C2HfNb (11-20) [#166] (t_film = 4.8 Å) was studied in DFT (PBE), where its mean nearest-neighbour (NN) spacing equals 2.198 Å, its slab thickness between the outermost nuclei equals 3.200 Å and its minimum interatomic distance equals 2.159 Å.

Within PBE+D3(BJ), MoSSe [#6] is found to have a mean interlayer d-spacing of 6.216 Å.

Within rev-vdW-DF2, the neutral point defect Te_Ga in GaGe2SbTe5 [#156] (36-atom supercell) is found to have an average outward displacement of the defect's nearest neighbors of 0.132 Å and a displacement d_max of the most displaced host atom of 0.187 Å.

Bi2CsF8Rb [#10] was studied in r2SCAN meta-GGA, where its cell volume per atom equals 19.1 Å³ per atom.

fluorite-type strontium chloride (111) [#225] (t_film = 16.0 Å) was studied in r2SCAN+rVV10+SOC, where its ionization potential equals 7.58 eV.

Within revTPSS, AlGa4Sb5 (100) [#44] (t_film = 4.3 Å) is found to have an ionization potential of 4.91 eV.

HgZn4Se4Te [Imm2] was studied in Stillinger-Weber (force field), where its lowest zone-center optical phonon frequency (negative if imaginary) equals 44.34 cm⁻¹.

The neutral point defect N_Si in Ge3N8Si3 [#174] (28-atom supercell) was studied in DFT-LDA (remark: doubtful), where its total spin moment per cell equals 0.394 μB and its maximum local spin moment equals 0.085 μB.

The neutral point defect As_Al (next to 4 As) in Al3As2BP2 [#156] (vs. pure elements, 32 atoms/cell) was studied in DFT (PBEsol) (remark: doubtful), where its defect formation enthalpy ΔHf equals 2.04 eV.

A freestanding sheet of 1T-titanium diselenide [#164] (2 layers thick) was studied in r2SCAN+D3(BJ), where its E_vac − EF equals 5.44 eV.

Measurements on bulk AlP (zincblende, F-43m) find a band gap of 2.4 eV (indirect). zinc-blende aluminium phosphide (110) (t_film = 11.7 Å) was studied in PW91, where its calculated VBM–CBM gap equals 1.27 eV.

Within DFT (PBEsol), the (110) surface of CdPdO2 [Pmna] (5.3 Å film) is found to have a surface energy per unit area of 1.23 J/m2.

CWZr (11-20) [#156] (t_film = 7.9 Å) was studied in r2SCAN meta-GGA, where its E_vac − EF equals 3.29 eV.

Hf2SnSiO8 [I-4m2] was studied in PBE+U+D3(BJ)-ATM, where its calculated VBM–CBM gap equals 3.45 eV.

Within HSE06@PBE, the (001) surface of GeSiO4 [P21] (7.1 Å film) is found to have an ionization potential of 9.53 eV.

The (001) surface of Ge [P43212] (5.3 Å film, hydrogen-capped) was studied in HSE06@PBE, where its E_vac − E_CBM equals 3.14 eV.

Within DFT (PBE), a (0001) slab of lanthanum (~9 Å thick, outermost La replaced by Sm) is found to have a magnetic moment per atom of 4.52 μ_B/atom.

CsCl-type cesium bromide (110) (t_film = 12.0 Å) was studied in DFT (PBEsol), where its surface energy per unit area equals 0.15 J/m2.

Within AM05, the point defect Sn_Ga in a sheet of AlGaO3 (on 1 of 7 sublattice sites) (remark: doubtful) is found to have an E_vac − EF of 7.05 eV.

The (11-20) surface of ScBC [P63/mmc] (8.7 Å film) was studied in r2SCAN meta-GGA, where its surface energy per unit area equals 2.20 J/m2.

Within PBE0, Al3Ge3H3PbSr2 [#146] is found to have a calculated VBM–CBM gap of 1.54 eV.

Within DFT (PBEsol), the (010) surface of PdNiSi2 [Pmn21] (5.4 Å film) is found to have a mean nearest-neighbour (NN) spacing of 2.333 Å, a slab thickness between the outermost nuclei of 4.227 Å and a minimum interatomic distance of 2.268 Å.

Within DFT (PBE), zirconium dioxide (100) [#137] (t_film = 3.6 Å) is found to have an ionization potential of 6.10 eV.

Within PBE+D3(BJ), delafossite copper indium oxide (10-10) [#166] (t_film = 3.9 Å) is found to have a calculated VBM–CBM gap of 0.00 eV.

The (11-20) surface of AgAl [P-6m2] (4.5 Å film) was studied in DFT-LDA (remark: doubtful: it includes the strain energy of another functional's geometry), where its surface energy per unit area equals 1.25 J/m2.

Within r2SCAN meta-GGA, the (010) surface of cotunnite-type CaH2 [Pnma] (5.4 Å film) is found to have an ionization potential of 4.74 eV.

Experimentally, undoped CuGaS2 (chalcopyrite, I-42d) has a band gap of 2.43 eV (direct). Within AM05, the neutral point defect Ga_i in chalcopyrite copper gallium disulfide (32-atom supercell) is found to have a calculated largest spacing between adjacent energy levels near the Fermi level of 0.637 eV and a calculated occupied-unoccupied gap of 0.000 eV.

Within DFT (PBE), the neutral point defect V_Pt (next to 2 Cu and 10 Pt) in CuPt7 [#225] (32-atom supercell) is found to have a near-Fermi-level density of states (DOS, window half-width ≈ 0.4 eV) of 1.208 states/eV per atom.

molybdenum phosphide (11-20) [#187] (t_film = 6.4 Å) was studied in MACE-MPA-0 (machine-learned potential), where its surface energy per unit area equals 2.29 J/m2.

Ac3In [#194] was studied in r2SCAN meta-GGA, where its lattice parameter a equals 7.747 Å and its unit-cell edge length c equals 5.941 Å.

Within PBEsol+D3, the point defect In_Zn (site 1 of 2) in CdTe3Zn2 [#156] (on 1 of 8 sublattice sites) (remark: doubtful: it includes the strain energy of another functional's geometry) is found to have an energy of substitution of 0.59 eV.

Within SevenNet-l3i5 (machine-learned potential), the (110) surface of Fe4CoPt5 [P4/mmm] (3.8 Å film) is found to have a surface energy per unit area of 1.10 J/m2.